Simulation summary

With rev-vdW-DF2, we obtain for CH3CH(CH2)NC(CH3)NCH(CH3)CH3 adsorbed on Ni/Si-terminated NiSi(010) (axes b < a < c) (remark: this method missed its lab check) a formation energy (against CH4(g), NH3(g) and H2(g)) of 4.41 eV.